Calculated properties

Task: estimate the TASK result for an O vacancy with Mg in place of Hf beside it near the interface of amorphous HfO2 on amorphous SiO2 (at a depth of 0.3 Å in amorphous HfO2 from interface 1) (remark: one site in one model; the same calculation in HSE06 missed its lab check).
Answer: transition level above valence band of amorphous HfO2 (0/-2) 4.16 eV

Q: What does hybrid DFT (HSE06) give for interstitial O atom in the vicinity of the a-HfO2/a-Al2O3 interface (0.9 Å into the amorphous HfO2 from interface 1, bonded to 1 Hf + 1 O at charge +2, bonded to 2 Al + 1 Hf at charge -2) (remark: one site in one model; a metastable level; includes a wider rearrangement of the stack; not converged with the cell's size; its depth differs with its charge; this method missed its lab check)?
A: The transition level above valence band of amorphous HfO2 (+1/-2) is 1.65 eV, the transition level above valence band of amorphous HfO2 (0/-1) is 2.05 eV, the transition level below conduction band of amorphous HfO2 (0/-1) is 3.51 eV, the transition level above valence band of amorphous Al2O3 (0/-1) is 2.20 eV and the transition level below conduction band of amorphous Al2O3 (0/-1) is 3.23 eV.